ZrTaN₃ (space group Pnma, orthorhombic) by r2SCAN -> density 9.83 g/cm³, energy above competing phases 75 meV/atom, cohesive energy 7.05 eV/atom, states at Fermi level 0.08 per eV per atom
NbMnSi (space group Pnma), double counting: fixed, bands: pbesol, kelvin: 600 by PBEsol+DMFT at 600 K with a fixed double counting -> magnetic ions' share of the states at the poorer edge of the gap by DMFT, taken as 0 if there is no gap or a wide band sets it 0.00 %